Computed values

In3AlN3P in P3m1; r²SCAN; theoretical density: 5.555 g/cm³; average nearest-neighbour interatomic distance: 2.112 Å; unit-cell edge length a: 3.619 Å; c lattice constant: 11.71 Å; average nearest-neighbor distance at the 4-coordinate P site: 2.357 Å
ordered Hg0.4Mg0.6S in No. 160; r²SCAN; theoretical density: 4.392 g/cm³; average nearest-neighbour interatomic distance: 2.476 Å; unit-cell edge length a: 4.091 Å; c lattice constant: 49.65 Å; average nearest-neighbor distance at the 4-coordinate Mg site: 2.466 Å
KLaCs2I6 in No. 146; r²SCAN; theoretical density: 3.768 g/cm³; average nearest-neighbour interatomic distance: 3.341 Å; unit-cell edge length a: 9.239 Å; average nearest-neighbor distance at the 6-coordinate Cs site: 4.030 Å
RuPt in Pmma; r²SCAN; theoretical density: 17.07 g/cm³; average nearest-neighbour interatomic distance: 2.694 Å; unit-cell edge length a: 4.426 Å; cell parameter along the b axis: 2.745 Å; c lattice constant: 4.744 Å; average nearest-neighbor distance at the 12-coordinate Pt site: 2.735 Å